DFT results

| compound | space group | system | functional | average distance between the defect N atom and 2 neighboring O atoms [angstrom] | total spin magnetic moment [μ_B] |
|---|---|---|---|---|---|
| monoclinic ZrO2 | P2_1/c | defect pair of a nitrogen dopant on an oxygen site and an yttrium dopant on a zirconium site (NO–YZr), charge state +3, 3-fold coordinated O site, C1 symmetry | r2SCAN | 1.361 | 1 |